Compound & Space group & Case & Method & Remark & Defect formation energy with E_F halfway between the VBM and CBM [eV] \\
\hline
trigonal YOF & - & ruthenium interstitial defect, growth conditions giving the lowest defect formation energy & r2SCAN with HSE06 band edges & - & 4.98 \\
AlTaO₄ & Pbcn, no. 60 & magnesium incorporated on the aluminum sublattice, growth conditions giving the lowest defect formation energy & r2SCAN with HSE06 band edges & - & 0.36 \\
K3ErSi3O8(OH)2 & Pnma & K vacancy, site 8d at 0.14 0.02 0.41, in the growth that favours it most & r2SCAN with HSE06 band edges & further charges may be stable & 0.01 \\
chalcostibite CuSbS₂ & Pnma, no. 62 & antimony antisite on the sulfur site, 4c site at fractional coordinates (0.12, 0.25, 0.32), growth optimized for forming this defect & r2SCAN+rVV10 with HSE06 band edges & further charges may be stable & 1.10 \\
wurtzite CdTe & P63mc & Te vacancy, in the growth that favours it most & r2SCAN+rVV10 with HSE06 band edges & - & 1.80 \\
SrMg₂S₃ & P-3m1, no. 164 & strontium antisite on the magnesium site, growth conditions giving the lowest defect formation energy & r2SCAN with HSE06 band edges & - & 0.45 \\
Cu2CdSnTe3S & Cm & Cu vacancy, in the growth that favours it most & r2SCAN+rVV10 with HSE06 band edges & - & 0.24 \\
GaVO4 & C2/m & interstitial O, in the growth that favours it most & r2SCAN with HSE06 band edges & - & 2.75 \\